HSE06+D3(BJ) gives ordered TlGaSe₁.₅Te₀.₅ (No. 160) (biaxially strained by +2.4% in the (0001) plane, cell otherwise fixed) a calculated smallest direct gap of 0.358 eV, an energy relative to the unstrained cell of 9.393 meV/atom and a mean in-plane stress, positive in tension of 2.140 GPa.
AM05 gives LaNiAl (C2/m) a density of states within about 0.2 eV of the Fermi level of 0.517 states/eV per atom.